Crystal, Space group, Theory, V/N [Å3/atom]
LiSeH·H2O, C2/m, r2SCAN+rVV10, 12.6
Mn2FeB2, P4/mbm, r2SCAN, 8.9